Simulation summary

## clean (10-10) surface of wurtzite ZnO, C atom (in CH3; bonded to 3 H, and to Zn of the surface; one of 2 alike) of the adsorbed product of the step AlMe2* → AlMe* + Me* (earlier: AlMe3 monomer dissociates at its bond to Me), surface concentration Γ = 0.75 nm⁻²
r2SCAN+rVV10 results
remark: the product may have lower forms
length of the C–H bond: 1.09 angstrom
C–Zn bond length to the surface: 1.95 angstrom
height above the topmost non-hydrogen atom of the adsorbate-free surface: 2.2 angstrom